Q: What does r²SCAN give for AlB2N3 in P3m1 (+0.5% uniaxial strain along [11-20])?
A: The a is 2.753 Å, the lattice parameter c is 6.760 Å, the theoretical density is 3.381 g/cm³, the average nearest-neighbor distance is 1.592 Å, the shortest N–X distance (X in the first shell) is 1.522 Å and the average strain perpendicular to the loading direction is -0.094 %.